TiAlNb2C4 [#12]
functional: PET-OMat-S (machine-learned potential)
bulk modulus B0: 244 GPa

Co2PdNi6 [#12]
functional: PBEsol
bulk modulus B0: 226 GPa